According to HSE, an O vacancy with added N near the interface of monoclinic HfO2(001) on amorphous SiO2 (2.5 Å into the monoclinic HfO2 from interface 1) (remark: one site in one model; shallow levels aren't counted; includes a wider rearrangement of the stack; a more oxidized form may be more stable) has a stable charge with the Fermi level at the VBM of monoclinic HfO2 of 5 e and a stable charge with the Fermi level at the CBM of monoclinic HfO2 of -1 e.